Simulation summary

r2SCAN+rVV10 predicts that the R-3m CaCN2 (01-12)/I4/mmm Bi2O2Se (101) interface has a separation work of 0.46 J m-2, a minimum atom–atom distance between film and substrate of 2.52 Å and a dipole potential step across the interface of 0.01 eV.